Cu4MgS3 in P-43m by HSE -> density 4.95 g/cm³, energy above competing phases 381 meV/atom